Calculated properties

## Mg2InCr3S8 (space group R-3m, #166), chlorine replacing sulfur (next to 3 Cr and 1 Mg), 1 of 16 replaced
PBEsol+DMFT results
remark: not the ground state
largest long-lived d-shell local moment in the paramagnetic state: 3.438 Bohr magnetons
largest instantaneous d-electron local moment: 3.604 Bohr magnetons

## Pd4NiIn5 (space group P4/mmm)
r2SCAN results
V/N: 17 Å^3/atom

## SrPd2In (space group R-3m, #166)
HSE12s+SOC results
calculated band gap: 0.0 eV

## La2Cu3Al (space group P63/mmc, #194)
PET-OMat-S (machine-learned potential) results
Hill-averaged shear modulus GH: 29.28 GPa
VRH Young's modulus: 75.55 GPa
C11: 92.06 GPa
C12: 45.47 GPa
C13: 35.56 GPa
C33: 124.1 GPa

## ordered Sr0.8Ca0.2O (space group I4/m, #87)
TM results
calculated largest Eg near the Fermi energy: 3.204 eV
calculated gap between the highest occupied and lowest unoccupied levels: 3.204 eV

## MgZn2O3 (space group Cc), (010) surface, 9.6 Å film
r2SCAN results
CBM depth below vacuum: 3.5 eV

## Zr4ZnIn (space group C2/m), (010) surface, 7.8 Å film
PBEsol results
surface energy per unit area: 1.7 J/m²

## ZrNi2Si(10-10) (space group P63/mmc, #194), film thickness 3.4 Å
PBEsol results
work function Φ: 3.7 eV

## Al2MoO6(0 0 1) (space group P42/mnm, #136), film thickness 17.1 Å
PET-MAD-S 1.6 (machine-learned potential) results
surface energy per unit area: 1.6 J/m²

## Ba2ZnSi3 (space group Fmmm, #69), neutral vacant silicon site (site 1 of 2), 24-atom supercell, referenced to the pure elements
PBEsol results
formation energy: 2.2 eV

## Ti6CBi2(1 0 1) (space group I4/mmm, #139), film thickness 9.7 Å
WC results
work function Φ: 3.6 eV

## Zr3GeO8 (space group I-42m, #121), lanthanum replacing zirconium (4-fold site), 1 of 6 replaced
MACE-MPA-0 (machine-learned potential) results
substitution energy: 2.2 eV

## Ag2Fe2Rh8AlGa3 (space group I4/mmm, #139)
PBEsol results
AgFeRh4Al2–AgFeRh4Ga2 mixing energy (P4/mmm endmembers as reference): -3.453 meV/atom
Poisson's ratio (Hill): 0.346
polycrystalline longitudinal sound velocity: 5.396 km s⁻¹
polycrystalline transverse sound velocity: 2.621 km s⁻¹
elastic Debye temperature θD: 366.3 K

## D019 Ni3In, platinum replacing nickel, 1 of 18 replaced
r2SCAN results
cell length a: 5.323 Å
c-axis lattice parameter: 4.212 Å
doped-site bond distance d_avg, averaged over the 12 nearest neighbours: 2.663 Å
relative variation of the volume per atom: 1.935 %

## TiCu2Al (space group Fm-3m, #225), hafnium replacing copper, 1 of 16 replaced
PBEsol results
DOS within ~0.4 eV of EF: 0.549 states/eV per atom

## WRhPtNi (space group I-4m2)
PBEsol results
elastic Debye temperature θD: 407.2 K